Computed values

formula  space group  case  experiment  method  remark  net spin moment [μB per atom]
W2Ir3Co3  P-6m2  -  -  LDA (VWN)  -  0.14
TaV2MoO6  R3  +1.6% biaxial strain in the (0001) plane  -  r²SCAN  doubtful: the cells may differ in a second way, such as a distortion that only some of them made, so their differences needn't come from the stated change  0.50
FeCo2Al3  P4/mmm  -  -  r²SCAN  -  0.07
Ca2Ti2As2OCl2  I4/mmm  -  -  HSEsol  -  0.21
IrMn7  Fm-3m  -  -  GGA-PBEsol  doubtful  0.00
NaCrS2  P-3m1  keeping the NaRhS2 lattice  -  r²SCAN  -  0.75
rhombohedral LaFeO3  R-3c  under uniaxial strain of +1% in the [11-20] direction  unstrained LaFeO3 (orthorhombic perovskite, Pnma): saturation moment per atom 0.0088 μB (single crystal, in a saturating field, weak ferromagnetic moment of canted antiferromagnet)  DFT-LDA  doubtful: the cells may differ in a second way, such as a distortion that only some of them made, so their differences needn't come from the stated change  0.79
CoPd3In2  Cm  -  -  HSE  -  0.32
Co2PdPtNi5  P1  -  -  r²SCAN  -  0.94
Mg3MnO4  Cmmm  -  -  r²SCAN  not the ground state  0.62
MnCrF6  R-3  keeping the CdCrF6 lattice  -  r2SCAN-L  -  0.88
Co3Cu  Pmmn  -  -  HSE  -  1.50
CrPb  P2_13  -  -  v2-sregTM  not the ground state  1.75
VAu2  Cmcm  -1% isotropic strain within the (001) plane  -  r²SCAN  -  0.00
LaMnP2  R-3m  -  -  SCAN+rVV10  -  0.87
NiPt  P2/m  -  NiPt (disordered, Fm-3m): saturation moment per atom 0.25 μB (disordered, vibrating sample magnetometer)  HSE  -  0.68
CsCl-type CoSi  -  -3% isotropic strain within the (001) plane  -  r2SCAN-L  -  0.30
CrPt4Au3  I4/mmm  -  -  GGA-PBEsol  -  0.38
CsCr5Se8  C2/m  2 GPa  -  r²SCAN  -  1.07
UCoSn5  P4/mmm  -  -  HSE  -  0.51
LaCoSi  P4/nmm  -  -  DFT-LDA  -  0.10
Bi2RuAlO6  R-3m  -  -  r²SCAN  -  0.10
V3S2Te4  P3m1  keeping the Nb3S2Te4 lattice  -  r2SCAN+rVV10  -  0.35
Cr3FeCo4  I4/mmm  +3% biaxial strain in the (001) plane  -  r²SCAN  doubtful  0.00